Computed values

We ran MACE-MPA-0 (machine-learned potential) on YNiCu (space group P-6m2, hexagonal) and found that its compression modulus is 83 GPa.

When Ni2Ga2Sn (space group P-3m1, trigonal) is calculated with PBEsol, the compression modulus is 120 GPa.

When Ta4GeP3 (space group C2, monoclinic) is calculated with PBEsol, the compression modulus is 207 GPa.

When KCoSe2 (space group R3m, rhombohedral) is calculated with PBEsol, the compression modulus is 60 GPa.

We ran PBEsol on CsNa2P (space group R-3m, rhombohedral) and found that its compression modulus is 14 GPa.

When Hf2TaRu (space group P4/mmm) is calculated with PBEsol, the compression modulus is 174 GPa.

When K2LaBiTe4 (space group P2/m, monoclinic) is calculated with PBEsol, the compression modulus is 27 GPa.

When wolframite-type ScTaO4 (space group P2/c, monoclinic) is calculated with r2SCAN, the compression modulus is 191 GPa.

When Ba4As2BrI (space group R-3m, rhombohedral) is calculated with SevenNet-0 (machine-learned potential), the compression modulus is 24 GPa.

We ran PET-MAD-S 1.6 (machine-learned potential) on Ba2Mg2SeS3 (space group Pmm2, orthorhombic) and found that its compression modulus is 50 GPa.

We ran PBEsol on Be2Zn5S4Se3 (space group R3m, rhombohedral) and found that its compression modulus is 76 GPa.

We ran MACE-MPA-0 (machine-learned potential) on Zn2Sn2Se3Te (space group Cm) and found that its compression modulus is 15 GPa.